Computed values

Pb3Sn2SeTe4 in I4mm; DFT-HSE06; calculated E_g: 0.50 eV
ordered K1.5Na0.5Se2O5 in Pm, using the K3NaS4O10 cell parameters; DFT-HSE06; calculated E_g: 3.11 eV
FeB in Cmcm, +2.4% biaxial strain in the (001) plane; DFT-HSE06; calculated E_g: 0.00 eV [experiment: unstrained FeB (Pnma): band gap 0 eV (a metal, no gap)]
LiH3N3C3O3Cl in R3m; HISS; calculated E_g: 7.15 eV
LiInS2 in P-3m1; TASK; calculated E_g: 3.01 eV [experiment: LiInS2 (orthorhombic, Pna21): band gap 3.57 eV]
BaGa2O4 in P21, using the SrGa2O4 cell parameters; DD-r2SCANH; calculated E_g: 6.66 eV
SnGeO4 in I-4m2, at 5 GPa; PBEsol+D3(BJ); calculated E_g: 1.33 eV
Ca4NAsTe in Cmcm; vdW-DF3-opt2; calculated E_g: 0.66 eV
CaLu2SbN in P4/mmm; DFT-HSE06; calculated E_g: 0.00 eV
In5GaAs6 in P31m; r2SCANh; calculated E_g: 0.58 eV
GaGeIO6 in P312; r2SCAN+rVV10; calculated E_g: 1.49 eV
V2CSi in Pmn21, using the Mo2CSi cell parameters; r2SCAN+SOC; calculated E_g: 0.00 eV
Sc3AlN in P63/mmc; DFT-HSE06; calculated E_g: 0.00 eV
V2S in P4/nmm; DFT (LDA); calculated E_g: 0.00 eV
In2Te3 in I41md; DFT-HSE06; calculated E_g: 2.04 eV [experiment: In2Te3 (α, F-43m): band gap 1.12 eV (300 K, electrical)]
Be3Hg2ZnTe6 in P3m1; DFT-PBEsol; calculated E_g: 0.32 eV